Calculated properties

crystal; case; method; remark; result
bare cubic TaN(100), distorted; "surface Ta atom (bonded to 5 N, and to F of the adsorbate; 0.5 Å below the adsorbate-free surface's top heavy atom; one of 2 alike) beside reacted CF2 (split into C (on N and Ta) and 2 × F (on Ta)), coverage 0.65 per nm²"; r2SCAN ΔSCF on r2SCAN+rVV10 geometries; "its lab check passed, but had no case like this; the thin slab distorts; the surface is metastable, as it has a lower form; the slab is probably too thin, so it may be 0.4 eV off; other products may be lower"; "Ta 4f7/2 relative binding energy (substrate line set to zero) 0.33 eV; Ta 4f7/2 CLS in the initial-state approximation, relative to the substrate peak 0.22 eV; core-hole screening contribution to the Ta 4f7/2 BE shift relative to the substrate signal 0.11 eV"
β-Si₃N₄(0001) with 6.0 F and 6.0 NH per nm²; Ta atom (bonded to 5 Cl, and to F of the surface) of intact adsorbed TaCl5, adsorbate coverage of 0.67 per nm²; PBEsol ΔSCF on r2SCAN+rVV10 geometries; "not checked against measurements; less sure, as electrons probably drifted into a level that the hole pulls down; less sure for a transition metal in a compound"; ΔEB(Ta 4f7/2) relative to Ta bound to 5 Cl in TaCl₅(g) -1.10 eV